Simulation summary

Crystal  Case  Theory  Remark  Shortest adsorbate–surface F–Ir distance [Å]
ClF3 adsorbed on Ir(111), with a quarter layer of O in fcc hollows (2×2)  coverage 0.98 per nm², intact  rev-vdW-DF2  partly dissociated, with a bond stretched by over 18%; at best metastable, as a reacted form is lower in r2SCAN+rVV10  2.07